Simulation summary

[DFT (r2SCAN)] CePdSb (P63/mmc, no. 194) (remark: doubtful: it includes the strain energy of another functional's geometry): formation energy = -1.17 eV per atom
[DFT (LDA)] ordered Sn0.5Ge0.5Se0.5Te0.5 (R3m, no. 160) (remark: doubtful: it includes the strain energy of another functional's geometry): formation energy = -0.25 eV per atom
[PET-MAD-S 1.6 (machine-learned potential)] AgAuGa2Mg2Zr (P2/m, no. 10): formation energy = -0.39 eV per atom
[DFT (r2SCAN)] Hg3Pb3S5Se (Cm, no. 8): formation energy = -0.35 eV per atom
[r2SCAN+D4+SOC] Ag3Cl4Li (I-42m, no. 121) (remark: doubtful: it includes the strain energy of another functional's geometry): formation energy = -0.96 eV per atom
[DFT-PBEsol] Y5AuCu4 (P4/mmm): formation energy = -0.35 eV per atom
[SCAN] O3OsTl (R-3, no. 148) (remark: doubtful: it includes the strain energy of another functional's geometry): formation energy = -0.93 eV per atom
[OFR2] Al5Co6Ga (Cmmm, no. 65) (remark: doubtful: it includes the strain energy of another functional's geometry): formation energy = -0.55 eV per atom
[TM] La2Cu2O5 (Pbam) (remark: doubtful: it includes the strain energy of another functional's geometry): formation energy = -2.26 eV per atom
[vdW-DF-C09] CuFePd3 (Cmcm, no. 63) (remark: doubtful: it includes the strain energy of another functional's geometry): formation energy = -0.08 eV per atom
[rev-vdW-DF2] C2NSi3W6 (P2, no. 3) (remark: doubtful: it includes the strain energy of another functional's geometry): formation energy = 0.04 eV per atom
[PET-OMAD-S (machine-learned potential)] Lu3In5 (Cmmm): formation energy = -0.44 eV per atom
[DFT (LDA)] Y3Sc5C2N2S4 (Cm) (remark: doubtful: it includes the strain energy of another functional's geometry): formation energy = -1.86 eV per atom
[DFT (r2SCAN)] AgCd2Cu3S4Si2Te4 (C2, no. 5): formation energy = -0.37 eV per atom
[DFT-PBEsol] In2PSb (Ima2): formation energy = -0.09 eV per atom
[r2SCAN+SOC] BaGeSn2 (I-42m, no. 121) (remark: doubtful: it includes the strain energy of another functional's geometry): formation energy = -0.40 eV per atom